1. Al(CH2CHCH2)I2 on Al/Rh-terminated RhAl(110): rev-vdW-DF2 (remark: some starts fell apart, so it may be short-lived) d_min(Al–Rh), adsorbate Al to surface Rh 2.37 Å, shortest Al(adsorbate)–Al(surface) bond length 3.08 Å, d_min(C–Rh), adsorbate C to surface Rh 2.39 Å, d_min(I–Rh), adsorbate I to surface Rh 2.77 Å, d_min(I–Al), adsorbate I to surface Al 3.23 Å, longest C-C bond length in the adsorbate 1.46 Å